Computed values

Al(N(CH3)2)2F adsorbed on a (10-11)-oriented, aluminum-terminated Ni2Al3 substrate was studied in detailed balance with unit sticking on optB88-vdW//rev-vdW-DF2 (remark: the same calculation in rev-vdW-DF2 missed its lab check on binding energies), where its log10 k_des (s⁻¹) at 200 °C equals -15.9, its log10 k_des (s⁻¹) at 300 °C equals -9.7 and its log10 k_des (s⁻¹) at 400 °C equals -5.3.

Al(CH3)3* on Pt(111) was studied in detailed balance with unit sticking on optB88-vdW//rev-vdW-DF2 (remark: the same calculation in rev-vdW-DF2 missed its lab check on binding energies; a bond is so stretched that an adsorbate may be little more than its pieces), where its log10 k_des (s⁻¹) at 200 °C equals -8.7, its log10 k_des (s⁻¹) at 300 °C equals -3.9 and its log10 k_des (s⁻¹) at 400 °C equals -0.6.

Within detailed balance with unit sticking on r2SCAN+rVV10//rev-vdW-DF2, Ru(Me-amd)2(CO)2 adsorbed on Al/Ru-terminated RuAl(110) (Me-amd: N,N'-dimethylacetamidinate) (remark: the same calculation in rev-vdW-DF2 missed its lab check on binding energies; some starts fell apart, so it may be short-lived; the slab's lower magnetic state isn't used) is found to have a log10 k_des (s⁻¹) at 200 °C of -26.3, a log10 k_des (s⁻¹) at 300 °C of -17.2 and a log10 k_des (s⁻¹) at 400 °C of -10.9.

the CO2/HfSi(210) adsorption system (Si-terminated surface, crystal axes chosen so that b < c < a) was studied in detailed balance with unit sticking on optB88-vdW//rev-vdW-DF2 (remark: the same calculation in rev-vdW-DF2 missed its lab check on binding energies), where its log10 k_des (s⁻¹) at 200 °C equals 1.7, its log10 k_des (s⁻¹) at 300 °C equals 4.2 and its log10 k_des (s⁻¹) at 400 °C equals 6.0.

IrF5* on Ir(100) was studied in detailed balance with unit sticking on r2SCAN+rVV10//rev-vdW-DF2 (remark: the same calculation in rev-vdW-DF2 missed its lab check on binding energies), where its log10 k_des (s⁻¹) at 200 °C equals -31.4, its log10 k_des (s⁻¹) at 300 °C equals -22.7 and its log10 k_des (s⁻¹) at 400 °C equals -16.6.

SiH3N(CH3)2 adsorbed on Ni/Si-terminated NiSi(010) (axes b < a < c) was studied in detailed balance with unit sticking on optB88-vdW//rev-vdW-DF2 (remark: the same calculation in rev-vdW-DF2 missed its lab check on binding energies; some starts fell apart, so it may be short-lived), where its log10 k_des (s⁻¹) at 200 °C equals 2.8, its log10 k_des (s⁻¹) at 300 °C equals 5.6 and its log10 k_des (s⁻¹) at 400 °C equals 7.6.